Crystal; Symmetry; Case; Functional; Result
α-SnO; P4/nmm; Ga on Sn's site next to Na on Sn's site; r2SCAN meta-GGA; "metastable (-/0) defect level above the top of the valence band 0.19 eV; metastable (2-/-) defect level above the top of the valence band 0.19 eV"
BaGa2O4; P6_322; (10-10) surface plane, terminated by Ba2O2 over Ga2O3, from the bulk band edges; r2SCAN meta-GGA; CBM depth below vacuum 1.7 eV